crystal	symmetry	experiment	theory	remark	result
Zn3Se2Te	I-4m2, No. 119	-	PBEsol+U	-	hole mass (harmonic mean over directions) 0.237 m_e
Zr4CaSr3O12	Pm, No. 6	-	r2SCAN	doubtful	hole mass (harmonic mean over directions) 3.965 m_e
Mg8Zn2S8TeSe	Cm	-	PBEsol	-	hole mass (harmonic mean over directions) 0.353 m_e; energy of mixing from Mg4ZnS4Se and Mg4ZnS4Te in the R3m structure 0.191 meV/atom
WSTe	R3m, No. 160	-	r²SCAN+D3(BJ)	-	hole mass (harmonic mean over directions) 0.671 m_e
ordered ZnTe0.375Se0.625	Cm, No. 8	-	LDA	-	hole mass (harmonic mean over directions) 0.325 m_e
BaSbSe2F	P21/c	-	r²SCAN+D3(BJ)	doubtful: differences from other cells or methods may come from unequal k-meshes, smearings or other settings	hole mass (harmonic mean over directions) 2.314 m_e
manganese(II) hexafluorotitanate	Fm-3m, No. 225	-	HSE06	doubtful	hole mass (harmonic mean over directions) 1.470 m_e
zinc-blende CdTe	F-43m	hole mass 0.63 m_e (zincblende, 300 K)	PBEsol	-	hole mass (harmonic mean over directions) 0.140 m_e; highest zone-centre vibration of the computed cell 148.8 cm⁻¹
Sn2BaO3	C2/c, No. 15	-	r2SCAN	-	hole mass (harmonic mean over directions) 0.731 m_e
BaMgCdPAs	Cmc21	-	r2SCAN	-	hole mass (harmonic mean over directions) 0.295 m_e; shear modulus (Hill average) 22.90 GPa; Young's modulus (Hill average) 59.76 GPa; Poisson's ratio (Hill average) 0.304; longitudinal speed of sound in a polycrystal 4.047 km/s; transverse speed of sound in a polycrystal 2.146 km/s
K3AgH4	Imm2	-	PBEsol	doubtful	hole mass (harmonic mean over directions) 1.373 m_e
Hg4CdS2Se3	Cm, No. 8	-	AK13	-	hole mass (harmonic mean over directions) 0.183 m_e